Simulation summary

non-crystalline Sb37S63 (at.%); r2SCAN+rVV10 (remark: a learned potential made the glass); harmonic specific heat at 500 K: 0.371 kJ/(kg K); harmonic specific heat at 600 K: 0.375 kJ/(kg K)
non-crystalline (HfO2)0.614(Al2O3)0.205(TiO2)0.181; r2SCAN+rVV10 (remark: a learned potential made the glass); harmonic specific heat at 100 K: 0.136 kJ/(kg K); harmonic specific heat at 150 K: 0.215 kJ/(kg K); harmonic specific heat at 200 K: 0.280 kJ/(kg K); harmonic specific heat at 250 K: 0.331 kJ/(kg K); harmonic specific heat at 300 K: 0.370 kJ/(kg K); harmonic specific heat at 400 K: 0.421 kJ/(kg K)
non-crystalline O66.67Te33.33, C_O, site average; DFT-HSE06 (remark: this method missed its lab check; a learned potential made the glass; only 2 of 6 sites gave a value); vertical defect level above Ev, charge state 0 to +1: 0.69 eV; vertical charge transition level below the CBM, charge 0 to +1: 3.28 eV
non-crystalline Hf0.76Zr0.17Y0.07O0.843N0.748; r2SCAN+rVV10 (remark: a learned potential made the glass); density (d): 8.957 g/cm³; tensile modulus: 160.147 GPa; average cation coordination number: 5.926; mean bond length ⟨d⟩: 2.155 angstrom; formation energy E_f: -2.753 eV per atom
non-crystalline Ge30As6Te64 (at.%); r2SCAN+rVV10 (remark: a learned potential made the glass); harmonic specific heat at 100 K: 0.181 kJ/(kg K); harmonic specific heat at 150 K: 0.205 kJ/(kg K); harmonic specific heat at 200 K: 0.215 kJ/(kg K); harmonic specific heat at 250 K: 0.221 kJ/(kg K); harmonic specific heat at 300 K: 0.224 kJ/(kg K); harmonic specific heat at 400 K: 0.227 kJ/(kg K)
non-crystalline (In2O3)0.274(GeO2)0.28(SnO2)0.242(SiO2)0.204; r2SCAN+rVV10 (remark: a learned potential made the glass); harmonic specific heat at 100 K: 0.179 kJ/(kg K); harmonic specific heat at 150 K: 0.263 kJ/(kg K); harmonic specific heat at 200 K: 0.329 kJ/(kg K); harmonic specific heat at 250 K: 0.379 kJ/(kg K); harmonic specific heat at 300 K: 0.418 kJ/(kg K); harmonic specific heat at 400 K: 0.470 kJ/(kg K)
non-crystalline (CaO)0.449(SiO2)0.427(Al2O3)0.124; r2SCAN+rVV10 (remark: a learned potential made the glass); electronic dielectric constant: 2.66; static dielectric constant ε0: 8.47
non-crystalline (SiO2)0.45(Al2O3)0.183(HfO2)0.367; DFT-r2SCAN (remark: a learned potential made the glass); static dielectric constant ε0: 8.668
amorphous Hf2Si2O5N2, H on O's site, mean over sites; DFT-HSE06 (remark: this method missed its lab check in oxides; a learned potential made the glass; only 2 of 6 sites gave a value); vertical defect level above Ev, charge state 0 to -1: 3.88 eV; vertical charge transition level below the CBM, charge 0 to -1: 0.58 eV
a-Ni88P12 (at.%); DFT-r2SCAN (remark: a learned potential made the glass; some cells are partly ordered); harmonic specific heat at 100 K: 0.241 kJ/(kg K); harmonic specific heat at 150 K: 0.326 kJ/(kg K); harmonic specific heat at 200 K: 0.371 kJ/(kg K); harmonic specific heat at 250 K: 0.396 kJ/(kg K); harmonic specific heat at 300 K: 0.411 kJ/(kg K); harmonic specific heat at 400 K: 0.427 kJ/(kg K)
non-crystalline (SiO2)0.743(ZrO2)0.209(B2O3)0.047; r2SCAN+rVV10 (remark: a learned potential made the glass); harmonic specific heat at 100 K: 0.243 kJ/(kg K); harmonic specific heat at 150 K: 0.373 kJ/(kg K); harmonic specific heat at 200 K: 0.480 kJ/(kg K); harmonic specific heat at 250 K: 0.569 kJ/(kg K); harmonic specific heat at 300 K: 0.644 kJ/(kg K); harmonic specific heat at 400 K: 0.756 kJ/(kg K)
non-crystalline (ZrO2)0.6(SiO2)0.27(SrO)0.13; r2SCAN+rVV10 (remark: a learned potential made the glass; this method failed its lab check; its conductivities tend to be low); Allen-Feldman thermal conductivity at 100 K: 0.423 W m⁻¹ K⁻¹; Allen-Feldman thermal conductivity at 150 K: 0.579 W m⁻¹ K⁻¹; Allen-Feldman thermal conductivity at 200 K: 0.687 W m⁻¹ K⁻¹; Allen-Feldman thermal conductivity at 250 K: 0.763 W m⁻¹ K⁻¹; Allen-Feldman thermal conductivity at 400 K: 0.887 W m⁻¹ K⁻¹; Allen-Feldman thermal conductivity at 500 K: 0.928 W m⁻¹ K⁻¹
amorphous Hf69Sc16Ti15 oxide; r2SCAN+rVV10 (remark: a learned potential made the glass; this method failed its lab check; its conductivities tend to be low); Allen-Feldman thermal conductivity at 300 K: 0.872 W m⁻¹ K⁻¹; coefficient of thermal diffusivity at 300 K: 0.342 mm²/s
a-Fe74Sn26 (at.%); DFT-r2SCAN (remark: a learned potential made the glass; some cells are partly ordered); harmonic specific heat at 500 K: 0.337 kJ/(kg K); harmonic specific heat at 600 K: 0.339 kJ/(kg K)
non-crystalline C92H8 (mass density 2.359 g cm⁻³); r2SCAN+rVV10 (remark: a learned potential made the glass); Cahill-Pohl minimum thermal conductivity at 300 K: 1.9 W m⁻¹ K⁻¹; Cahill-Pohl lower limit to the thermal conductivity at high T: 3.9 W m⁻¹ K⁻¹; longitudinal acoustic (LA) sound velocity vLA: 12.6 km s⁻¹; shear-wave velocity VS: 7.38 km s⁻¹
amorphous Zr46Hf24Ti16Lu14 oxide; r2SCAN+rVV10 (remark: a learned potential made the glass); mass per unit volume: 6.71 g/cm³